Calculated properties

| compound | space group | method | remark | piezo constant e14 [C/m2] |
|---|---|---|---|---|
| Mn2Na2O3 | P4_32_12 | r2SCAN+U and HSE06 | signs depend on the cell's orientation | 0.01 |